Calculated properties

Compound	Case	Theory	Remark	Isotropic Si-29 hyperfine coupling of the atom with the most spin (charge state +1) [MHz]
vacancy on the Si site near the interface of the HfO2/SiO2 layers on Si(001)	at a depth of 1.7 Å in the Si from interface 1, between its upper (001) surface and SiO2, site bound to 4 Si	HSE06 hybrid DFT	one site in one model; the defect moves or rebonds away from this site; this method missed its lab check	-272.4